First-principles data

When a hydroxyl's O at interstitial H (charge +1) in amorphous oxide with a metal composition of In:Ga:Zn = 4:1:1 is calculated with r²SCAN (remark: such values missed their lab check; a learned potential made the glass; some sites aren't minima in HSE06; some sites include a lasting rearrangement of the glass), the mean abs(C_Q) of ¹⁷O bonded to 2 In and 1 Zn (6 sites) is 4.44 MHz and the average absolute quadrupolar coupling constant C_Q of O-17, 11 sites bonded to 3 In is 5.27 MHz. We ran r²SCAN on the O atom (of those within 4 Å) whose 1s level changes most at interstitial H (charge -1) in a-InZnO (In:Zn = 2:1) (remark: such values missed their lab check; a learned potential made the glass; some sites may ionize in a larger cell; some sites aren't minima in HSE06; some sites include a lasting rearrangement of the glass; most sites probably have a lower form) and found that its average absolute quadrupolar coupling constant C_Q of O-17, 6 sites bonded to 3 In is 4.46 MHz, its mean abs(C_Q) of ¹⁷O bonded to 3 In and 1 Zn (10 sites) is 2.66 MHz, its average absolute quadrupolar coupling constant C_Q of O-17, 4 sites bonded to 4 In is 3.00 MHz and its mean abs(C_Q) of ¹⁷O bonded to 1 In and 2 Zn (3 sites) is 4.23 MHz. When a hydroxyl's O at interstitial H (charge -1; with two electrons trapped on metals) in amorphous oxide with a metal composition of In:Ga:Zn = 5:1:3 is calculated with r²SCAN (remark: such values missed their lab check; a learned potential made the glass; most sites may ionize in a larger cell; some sites aren't minima in HSE06; most sites include a lasting rearrangement of the glass; most sites are probably less stable than at charge +1), the average absolute ¹⁷O quadrupole coupling constant C_Q for 26 sites is 4.77 MHz, the lower end of the range of ¹⁷O C_Q magnitudes across 26 sites is 1.80 MHz, the largest absolute ¹⁷O NQCC (C_Q) of 26 oxygen sites is 7.12 MHz, the variability (1 SD) in the magnitude of the ¹⁷O QCC (C_Q) across 26 sites is 1.20 MHz, the mean abs(C_Q) of ¹⁷O bonded to 2 In and 1 Zn (10 sites) is 4.53 MHz and the average absolute quadrupolar coupling constant C_Q of O-17, 4 sites bonded to 3 In is 4.58 MHz. We ran r²SCAN on a hydroxyl's O at interstitial H (charge +1) in amorphous Ga-Zn oxide (Ga:Zn = 1:1) (remark: such values missed their lab check; a learned potential made the glass; some sites include a lasting rearrangement of the glass) and found that its average absolute ¹⁷O quadrupole coupling constant C_Q for 32 sites is 5.92 MHz, its lower end of the range of ¹⁷O C_Q magnitudes across 32 sites is 2.72 MHz, its largest absolute ¹⁷O NQCC (C_Q) of 32 oxygen sites is 7.39 MHz, its variability (1 SD) in the magnitude of the ¹⁷O QCC (C_Q) across 32 sites is 1.14 MHz, its average absolute quadrupolar coupling constant C_Q of O-17, 6 sites bonded to 2 Ga is 7.03 MHz and its mean abs(C_Q) of ¹⁷O bonded to 1 Ga and 1 Zn (12 sites) is 6.30 MHz.